First-principles data

| Compound | Symmetry | Theory | Result |
|---|---|---|---|
| Ti2Fe3 | I4/mmm | r2SCAN | unscreened Drude plasma frequency ħω_p 4.07 eV; minimum principal-axis bare plasma energy ħω_p,min 3.96 eV; lowest plasmon frequency 9.67 eV; solar energy absorption of an opaque layer 43 %; luminous transmittance of a 10 nm thick film 22 %; hyperbolic spectral bandwidth Δ(ħω) 0.00 eV |
| Ca3Mg8Zn3 | Immm | r2SCAN | unscreened Drude plasma frequency ħω_p 4.93 eV; minimum principal-axis bare plasma energy ħω_p,min 4.32 eV; lowest plasmon frequency 10.44 eV; plasmonic figure of merit −ε′/ε″ at 633 nm 1.8; solar energy absorption of an opaque layer 20 %; luminous transmittance of a 10 nm thick film 35 % |
| Ba2GaBi3 | Pmm2 | r2SCAN+rVV10 | unscreened Drude plasma frequency ħω_p 2.93 eV; minimum principal-axis bare plasma energy ħω_p,min 2.80 eV; lowest plasmon frequency 10.66 eV; solar energy absorption of an opaque layer 54 %; luminous transmittance of a 10 nm thick film 31 %; hyperbolic spectral bandwidth Δ(ħω) 0.07 eV |
| Pd5Cu4Ga | P4/mmm | r2SCAN | unscreened Drude plasma frequency ħω_p 5.14 eV; minimum principal-axis bare plasma energy ħω_p,min 4.90 eV; plasmonic figure of merit −ε′/ε″ at 633 nm 0.58; solar energy absorption of an opaque layer 35 %; luminous transmittance of a 10 nm thick film 28 %; hyperbolic spectral bandwidth Δ(ħω) 0.00 eV |